Simulation summary

formula; symmetry; theory; bulk modulus B_0 [GPa]
In8AuNi3; Pm-3m, #221; PET-OMAD-S (machine-learned potential); 87
GaAgCl3Br; P1, #1; DFT (PBEsol); 6
PtWTaTi; F-43m, #216; PET-MAD-S 1.6 (machine-learned potential); 206
Zn2Cu3Ge; R-3m; PET-OMat-S (machine-learned potential); 106
ordered Ba0.5Sr0.5PtAs; P-3m1, #164; DFT (PBEsol); 78
ordered Sc0.625Al0.375N; P4mm, #99; PET-MAD-S 1.6 (machine-learned potential); 211
Au2MgSrGe2; P-3m1, #164; DFT (PBEsol); 72
Ru2MoZr3; P4/mmm, #123; PET-OMAD-S (machine-learned potential); 167